Simulation summary

bond-breaking step MoF2* → MoF* + F* on iodine-precovered molybdenum (110), 6.2 I nm⁻², simulation cell of 1.12 nm² in the surface plane / optB88-vdW//rev-vdW-DF2 (remark: this method puts whole depositions too far uphill) / ΔE of reaction with adsorbates at infinite separation -0.17 eV
reaction cyclo[C(CH2CH3)CH2CH2CHCH]* → EtCpH* + H* on Ru(10-11), EtCpH: 1-ethylcyclopentadiene / rev-vdW-DF2 (remark: not checked against measurements) / ΔE of reaction with adsorbates at infinite separation -0.60 eV